Computed values

Task: estimate the transition-state theory on optB88-vdW//r²SCAN+rVV10 result for the reaction [C3H8N]* + HfCp(NMe2)3 → NMe2* + [C3H8N]Hf(C5H5)(NMe2)2* (HfCp(NMe2)3 = (cyclopentadienyl)tris(dimethylamido)hafnium) at a full inhibitor layer of trimethylamine (bound by NMe3 → C3H8N* + ½ H2; 3.4 per nm²) on bare W(110) surface (at a gas pressure of 10 Pa, in a 1.48 nm² simulation cell) (remark: not checked against measurements; from a constrained structure, not a true saddle; the final products' energy is unknown; with estimated vibrations).
Answer: log10 of the net rate per site in s⁻¹, ignoring competing reactions (150 °C) -36.3, log10 of the net rate per site in s⁻¹, ignoring competing reactions (250 °C) -30.7 and log10 of the net rate per site in s⁻¹, ignoring competing reactions (350 °C) -26.9

Q: What does transition-state theory on r²SCAN+rVV10 give for the reaction Hf(NEtMe)4 → Hf(NEtMe)3* + NEtMe* (Hf(NEtMe)4 = tetrakis(ethylmethylamido)hafnium) at a full inhibitor layer of butanethiol (bound by BuSH → C4H9S* + ½ H2; 6.1 per nm²) on bare Cu(111) surface (at a gas pressure of 10 Pa, in a 1.48 nm² simulation cell) (remark: not checked against measurements; a higher saddle may lie on the way; a product has no bond to the surface, and might desorb; a surface atom is drawn up, over an unknown barrier; from a constrained structure, not a true saddle; includes a rearrangement of the surface; the product can fall back, so it assumes a further step that takes 1 s; the top may be a constrained point on the way into the layer; with estimated vibrations)?
A: The log10 of the net rate per site in s⁻¹, ignoring competing reactions (150 °C) is -39.9, the log10 of the net rate per site in s⁻¹, ignoring competing reactions (250 °C) is -35.5 and the log10 of the net rate per site in s⁻¹, ignoring competing reactions (350 °C) is -32.4.

Task: estimate the transition-state theory on r²SCAN+rVV10 result for the reaction WCl4* + H2 → WHCl3* + HCl on a-Si<sub>3</sub>N<sub>4</sub> (4.3 NH<sub>2</sub>/nm², 4.3 NH/nm²) after the reaction N-H* + WCl<sub>5</sub> → N-WCl<sub>4</sub>* + HCl (at a gas pressure of 10 Pa, in a 1.16 nm² simulation cell) (remark: not checked against measurements; its edge-sharing tetrahedra may be unusually reactive; one patch of a glass that a learned potential made; the slab has a lower form).
Answer: log10 of the net rate per site in s⁻¹, ignoring competing reactions (150 °C) -11.7, log10 of the net rate per site in s⁻¹, ignoring competing reactions (250 °C) -9.0, log10 of the net rate per site in s⁻¹, ignoring competing reactions (350 °C) -7.2 and log10 of the net rate per site in s⁻¹, ignoring competing reactions (450 °C) -5.8

Task: estimate the transition-state theory on rev-vdW-DF2//r²SCAN+rVV10 result for the reaction RuCpEt(CO)2 → Ru(C5H5)Et(CO)* + CO* (RuCpEt(CO)2 = dicarbonyl(cyclopentadienyl)(ethyl)ruthenium) at a full inhibitor layer of aniline (bound by aniline → C6H6N* + ½ H2; 1.9 per nm²), less one molecule per cell, on bare Ru(0001) (1.57 nm² cell, gas at 10 Pa) (remark: not checked against measurements; with estimated vibrations).
Answer: log10 of the net rate per site in s⁻¹, ignoring competing reactions (150 °C) 4.2, log10 of the net rate per site in s⁻¹, ignoring competing reactions (250 °C) 3.9 and log10 of the net rate per site in s⁻¹, ignoring competing reactions (350 °C) 3.6